First-principles data

Crystal & System & Functional & Transition-state interatomic distance of the Ga–N bond made in the reaction [Å] & Transition-state interatomic distance of the Ga–H bond made in the reaction [Å] & TS bond length of the N–H bond that is cleaved [Å] & Lower bound on the magnitude of the imaginary frequency at the transition state [1/cm] \\
\hline
H-passivated GaN(000-1) & reaction GaCH3(g) + H* → GaH(CH3)* (insertion in a surface bond) at a surface N atom, H on three top atoms in four, 1.05 nm² cell & r2SCAN+rVV10 & 3.11 & 1.75 & 1.58 & 1034 \\